compound; symmetry; theory; lattice constant a [Å]; lattice constant c [Å]
In2S3; P61; PBEsol; 6.907; 18.63